Calculated properties

compound, space group, case, method, remark, result
spinel Mg2VO4, -, ferromagnetically ordered, DFT-LDA, "doubtful: the average over energy may be far from the value at the Fermi level itself, and can even change the other way", density of states within about 0.4 eV of the Fermi level 0.378 states/eV per atom; spin polarisation near the Fermi level 97.14 %
Ni3Sn2, "Pnma, no. 62", "biaxial ε∥ = +2%, (001) plane", vdW-DF-C09, -, density of states within about 0.4 eV of the Fermi level 0.566 states/eV per atom
Cu3S2Se, "P-6m2, no. 187", -2.4% [0001] uniaxial strain, DFT (PBEsol), -, density of states within about 0.4 eV of the Fermi level 0.319 states/eV per atom; energy relative to the unstrained cell 5.827 meV/atom
TaWMo2Se8, "Pmm2, no. 25", "ε_biax = +2.25% in the (010) plane, all other strains zero", GFN1-xTB (tight binding), -, "density of states within about 0.4 eV of the Fermi level 0.304 states/eV per atom; energy relative to the unstrained cell 10.31 meV/atom; mean in-plane stress, positive in tension 3.643 GPa"
AgS, "C2/c, no. 15", -, PW91, -, density of states within about 0.4 eV of the Fermi level 0.409 states/eV per atom
Hf3VCN3, "Amm2, no. 38", ferromagnetic (001) sheets with alternating magnetization, DFT (PBE), -, density of states within about 0.4 eV of the Fermi level 0.381 states/eV per atom; largest spin moment on one atom 0.611 μB; energy relative to the ferromagnetic start 4.03 meV per V atom
PbGe11, "P3m1, no. 156", -, r2SCAN meta-GGA, -, density of states within about 0.4 eV of the Fermi level 0.090 states/eV per atom; shear modulus (Hill average) 43.75 GPa; Young's modulus (Hill average) 106.8 GPa; elastic constant C11 127.7 GPa; elastic constant C12 37.02 GPa; elastic constant C13 23.40 GPa
MoRuNi2, "Pmmm, no. 47", -, DFT (PBEsol), -, density of states within about 0.4 eV of the Fermi level 1.213 states/eV per atom
HfNbSi2C4, "P3m1, no. 156", +1.5% [0001] uniaxial strain, r2SCAN meta-GGA, -, density of states within about 0.4 eV of the Fermi level 0.252 states/eV per atom
ZrSn3S6Te2, "Cm, no. 8", -, WC+SOC, -, density of states within about 0.4 eV of the Fermi level 0.233 states/eV per atom
Al4Hf2C5, "R-3m, no. 166", -, r2SCAN+SOC, -, density of states within about 0.4 eV of the Fermi level 0.132 states/eV per atom
GeSi7C7Sn, "P3m1, no. 156", -, DFT (PBE), -, density of states within about 0.4 eV of the Fermi level 0.138 states/eV per atom
Pt2NiAg2Cu7, "Pmm2, no. 25", -, DFT (PBE), -, density of states within about 0.4 eV of the Fermi level 0.455 states/eV per atom
TaMo3S8, "P-6m2, no. 187", "ε_biax = +4.5% in the (0001) plane, all other strains zero", PBE+D3(BJ), -, "density of states within about 0.4 eV of the Fermi level 0.195 states/eV per atom; energy relative to the unstrained cell 56.56 meV/atom; mean in-plane stress, positive in tension 10.65 GPa"
Mn3Fe3O8, R-3m, -, vdW-DF-cx, not the ground state, density of states within about 0.4 eV of the Fermi level 0.938 states/eV per atom; spin polarisation near the Fermi level -15.59 %; largest spin moment on one atom 4.126 μB
WAsI, Pm, -4.5% biaxial strain in the (001) plane, r2SCAN+rVV10, -, density of states within about 0.4 eV of the Fermi level 0.451 states/eV per atom